DFT results

- BiBa3N (No. 166): hybrid DFT (HSE06) computed VBM–CBM gap 1.35 eV
- NbTlI3Br2Cl (No. 1): r²SCAN+rVV10 computed VBM–CBM gap 1.28 eV